With transition-state theory on RPBE//r2SCAN+rVV10, we obtain for the etch step (*O)Si(OH)3 + H2O(g) → *OH + Si(OH)4(g) (H2O breaking the last Si-O back bond, with a neighbouring group of the surface as the proton's relay; once the site has reacted with 1 H2O) on amorphous SiO2 with an OH coverage of 4.1 nm⁻² (site with one Si atom initially bonded to four O atoms (1.61, 1.62, 1.63, 1.64 Å), 1.45 nm² surface cell) (remark: r2SCAN+rVV10 missed its lab check on barriers; a higher saddle may lie on the way; one patch of a glass that a learned potential made; one site of one small amorphous model; the surface is metastable, as it has a lower form) a log10 of the rate constant (s⁻¹) from the adsorbed state at 25 °C of -10.2, a log10 of the rate constant (s⁻¹) from the adsorbed state at 250 °C of -0.7 and a log10 of the rate constant (s⁻¹) from the adsorbed state at 600 °C of 4.2.